First-principles data

According to DD-RSH-CAM, a Ta_Te center in Fr4TeO5 [No. 79] (substitution level 1/4) has a total spin moment per cell of 1 Bohr magnetons.
According to GGA-PBEsol, Pd6HfSc [No. 194] has an average DOS within approximately ±0.4 eV of the Fermi level of 0.530 states/eV per atom.
At the r²SCAN level, an In2PtSc(100) slab [No. 139] (11.2 Å thin film) shows a surface energy γ of 0.95 J/m^2.
According to HSE, a NiIrSr2O6(100) slab [No. 87] (10.9 Å thin film) has a net spin moment of 0.30 Bohr magnetons per atom.
At the HSE level, Sn2Ge2RuP4 [No. 1] shows an alloy formation enthalpy from the P1 parent compounds Ge4RuP4 and Sn4RuP4 of 38.49 meV per atom.
At the MS2 level, an O_i[0] center in OsSr2O6 [No. 147] (27 atoms per supercell, pure elements as reference) (remark: doubtful: it includes the strain energy of another functional's geometry) shows a ΔEf of 1.23 eV.
According to r²SCAN, W3TiO8 [No. 3] has an average volume per atom of 10.9 A^3/atom.
At the GGA-PBEsol level, TaTi5 [No. 189] shows a wavenumber of the lowest-lying optical phonon at the Brillouin zone centre (negative if imaginary) of 59.48 cm^-1.
According to LDA, CdSnSCl2 [Cmcm] (remark: without LO-TO splitting) has a highest phonon wavenumber at q = 0 (without LO–TO splitting) of 343 cm^-1.
At the BEEF-vdW level, Zn substituting for Si in Mg2LaSi2 [P4/mmm] (1 in 16) (remark: doubtful: it includes the strain energy of another functional's geometry) shows a ΔE_sub of 0.53 eV.
At the PET-OMAD-S+D3(BJ) (machine-learned potential) level, a two-dimensional crystal of In2Zn2S5 [No. 160] (layer count 2) shows an energy of cleavage of 0.96 J/m^2.
According to PET-MAD-S 1.6 (machine-learned potential), the (010) surface of Ti3Se4 [C2/m] (5.2 Å film) has a surface energy γ of 0.76 J/m^2.
According to LDA, a Nb_Ti center (15-fold site) in hexagonal Ti5Si3 (doped with 5% niobium) has an average DOS within approximately ±0.4 eV of the Fermi level of 0.754 states/eV per atom.
At the GGA-PBEsol level, Ta substituting for Zr in BaZrO3 [Imma] (1 in 8) (remark: doubtful) shows a total spin moment per cell of 0.117 Bohr magnetons and a largest on-site spin moment of 0.015 Bohr magnetons.
According to optPBE-vdW, a Mg_Ni center in In3Ni2 [No. 164] (substitution level 1/12) has a ΔE_sub of 0.64 eV.
According to HSE, Co4WNb [No. 216] (remark: doubtful: the cell and its end members may not have kept one structure) has an alloy formation enthalpy from the Fd-3m parent compounds NbCo2 and WCo2 of -225.8 meV per atom.